Q: What does optB88-vdW on rev-vdW-DF2 geometries give for an ordered monolayer of the sulfonic acid C10H5F17O3S (R-SO3H → RSO3* + ½ H2, R = 1H,1H,2H,2H-perfluorodecyl) on Ta(110) (clean surface) (remark: this kind of calculation missed its lab check)?
A: The packing density with the lowest energy per molecule (out of 2.61, 3.26 and 3.72) is 3.26 molecules/nm².

Q: What does rev-vdW-DF2 give for an ordered monolayer of the phosphonic acid C7H9O3P (R-PO(OH)2 → RPO3H* + ½ H2, R = benzyl) on bare Mo(110) (remark: this kind of calculation missed its lab check)?
A: The packing density with the lowest energy per molecule (out of 3.58, 4.09 and 4.77) is 4.09 molecules/nm².

Q: What does BEEF-vdW on rev-vdW-DF2 geometries give for an ordered monolayer of the phosphonic acid C18H39O3P (R-PO(OH)2 → RPO3H* + ½ H2, R = octadecyl) on Pd(111) (clean surface) (remark: this kind of calculation missed its lab check; r2SCAN+rVV10's magnetism here may be an artefact; at one density or more, without spin, though the layer may be magnetic)?
A: The packing density with the lowest energy per molecule (out of 3.81, 4.36 and 5.09) is 3.81 molecules/nm².

Q: What does r2SCAN+rVV10 on rev-vdW-DF2 geometries give for an ordered monolayer of the thiol C8H18S (R-SH → RS* + H*, R = octyl, H* on a surface anion) on uncoated beta-Ga2O3(010) (remark: this kind of calculation missed its lab check)?
A: The packing density with the lowest energy per molecule (out of 1.46, 2.91 and 4.37) is 1.46 molecules/nm².

Task: estimate the rev-vdW-DF2 result for an ordered monolayer of the sulfonic acid C6H6O3S (R-SO3H → RSO3* + H*, R = phenyl, H* on a surface anion) on pristine MgO(100) (remark: this kind of calculation missed its lab check).
Answer: packing density with the lowest energy per molecule (out of 3.25, 3.79 and 4.55) 3.79 molecules/nm²

Task: estimate the optB88-vdW on rev-vdW-DF2 geometries result for an ordered monolayer of the phosphonic acid C4H11O3P (R-PO(OH)2 → RPO3H* + H*, R = butyl, H* on a surface anion) on pristine α-Al2O3(1-102) (remark: this kind of calculation missed its lab check; at one density or more, protons moved, so the layer isn't quite the equation's product).
Answer: packing density with the lowest energy per molecule (out of 2.74 and 4.11) 2.74 molecules/nm²

Q: What does BEEF-vdW on rev-vdW-DF2 geometries give for an ordered monolayer of the phosphonic acid C4H11O3P (R-PO(OH)2 → RPO3H* + ½ H2, R = butyl) on Ru(10-10) (clean surface) (remark: this kind of calculation missed its lab check)?
A: The packing density with the lowest energy per molecule (out of 3.49 and 4.36) is 4.36 molecules/nm².

Q: What does rev-vdW-DF2 give for an ordered monolayer of the phosphonic acid C12H11O3P (R-PO(OH)2 → RPO3H* + H*, R = biphenyl-4-yl, H* on a surface anion) on rutile SnO2, clean (110) surface (remark: this kind of calculation missed its lab check; sensitive to the slab's thickness; at one density or more, not every molecule is bonded to the surface; at one density or more, protons moved, so the layer isn't quite the equation's product; at one density or more, a proton has passed between the heads, so the equation gives their average form)?
A: The packing density with the lowest energy per molecule (out of 2.33, 3.11 and 4.66) is 2.33 molecules/nm².

Task: estimate the r2SCAN+rVV10 on rev-vdW-DF2 geometries result for an ordered monolayer of the carboxylic acid C5H10O2 (R-COOH → RCOO* + ½ H2, R = butyl) on Ti(0001) (clean surface) (remark: this kind of calculation missed its lab check; r2SCAN+rVV10's magnetism here may be an artefact; at one density or more, a carboxylate has bent over, and binds through its carbon too; at one density or more, without spin, though the layer may be magnetic).
Answer: packing density with the lowest energy per molecule (out of 3.85, 4.49 and 5.39) 3.85 molecules/nm²

Q: What does r2SCAN+rVV10 on rev-vdW-DF2 geometries give for an ordered monolayer of the carboxylic acid C5H10O2 (R-COOH → RCOO* + H*, R = butyl, H* on a surface anion) on bare rutile GeO2(110) (remark: this kind of calculation missed its lab check; sensitive to the slab's thickness; at one density or more, protons moved, so the layer isn't quite the equation's product)?
A: The packing density with the lowest energy per molecule (out of 2.8, 3.74 and 4.2) is 2.80 molecules/nm².

Q: What does BEEF-vdW on rev-vdW-DF2 geometries give for an ordered monolayer of the phosphonic acid C6H6F9O3P (R-PO(OH)2 → RPO3H* + H*, R = 1H,1H,2H,2H-perfluorohexyl, H* on a surface anion) on bare m-ZrO2(-111) surface (remark: this kind of calculation missed its lab check; at one density or more, protons moved, so the layer isn't quite the equation's product)?
A: The packing density with the lowest energy per molecule (out of 2.25 and 3.38) is 2.25 molecules/nm².

Q: What does BEEF-vdW on rev-vdW-DF2 geometries give for an ordered monolayer of the phosphonic acid C12H27O3P (R-PO(OH)2 → RPO3* + H2, R = dodecyl) on Ni(111) (clean surface) (remark: this kind of calculation missed its lab check)?
A: The packing density with the lowest energy per molecule (out of 3.21, 3.85 and 4.81) is 3.21 molecules/nm².

Q: What does optB88-vdW on rev-vdW-DF2 geometries give for an ordered monolayer of the carboxylic acid C9H18O2 (R-COOH → RCOO* + ½ H2, R = octyl) on pristine ZrN(100) (remark: this kind of calculation missed its lab check)?
A: The packing density with the lowest energy per molecule (out of 3.18, 3.82 and 4.77) is 4.77 molecules/nm².